{"compound": "Li2MnCoAs2(001) surface", "space_group": "P-4m2, no. 115", "system": "d_slab = 6.2 Å", "method": "PET-OMat-S (machine-learned potential)", "surface energy per unit area [J m⁻²]": 0.29}
{"compound": "zinc-blende InP(110) surface", "system": "d_slab = 8.4 Å", "observed": "surface energy = 0.86 J/m² ((110) face, fracture surface energy)", "method": "DFT (LDA)", "remark": "doubtful: it includes the strain energy of another functional's geometry", "surface energy per unit area [J m⁻²]": 0.80}
{"compound": "rock-salt BaS(110) surface", "space_group": "Fm-3m, no. 225", "system": "d_slab = 20.2 Å", "method": "DFT-PBE", "surface energy per unit area [J m⁻²]": 0.68}
{"compound": "CoNiB2(010) surface", "space_group": "Amm2, no. 38", "system": "d_slab = 4.4 Å", "method": "PET-OMat-S (machine-learned potential)", "surface energy per unit area [J m⁻²]": 2.78}
{"compound": "Pb2CGe(11-20) surface", "space_group": "R3m, no. 160", "system": "d_slab = 8.2 Å", "method": "MACE-MPA-0 (machine-learned potential)", "remark": "doubtful: the cells may differ in a second way, such as a distortion that only some of them made, so their differences needn't come from the stated change", "surface energy per unit area [J m⁻²]": -0.01}
{"compound": "Ga5As4Sb", "space_group": "Imm2", "system": "(100) surface, 8.1 Å film", "method": "DFT-PBE", "remark": "doubtful: it includes the strain energy of another functional's geometry", "surface energy per unit area [J m⁻²]": 0.51}
{"compound": "W4GaS8(001) surface", "space_group": "F-43m, no. 216", "system": "d_slab = 9.8 Å", "method": "PET-OMat-S (machine-learned potential)", "surface energy per unit area [J m⁻²]": 0.42}
{"compound": "AgP2(001) surface", "space_group": "P21/c, no. 14", "system": "d_slab = 10.7 Å", "method": "DFT-PBEsol", "surface energy per unit area [J m⁻²]": 1.10}
{"compound": "PtNiSi2(100) surface", "space_group": "Pmn21, no. 31", "system": "d_slab = 5.3 Å", "method": "SevenNet-l3i5 (machine-learned potential)", "surface energy per unit area [J m⁻²]": 1.51}
{"compound": "TiNbC2(11-20) surface", "space_group": "R-3m, no. 166", "system": "d_slab = 7.7 Å", "method": "DFT-PBEsol", "surface energy per unit area [J m⁻²]": 3.67}
{"compound": "ordered In0.2Ga0.4Al0.4As(11-20) surface", "space_group": "R3m, no. 160", "system": "d_slab = 6.2 Å", "method": "PET-MAD-S 1.6+D3(BJ) (machine-learned potential)", "surface energy per unit area [J m⁻²]": 0.88}
{"compound": "Al3N2P(100) surface", "space_group": "Imm2, no. 44", "system": "d_slab = 8.4 Å", "method": "DFT-PBE", "surface energy per unit area [J m⁻²]": 1.12}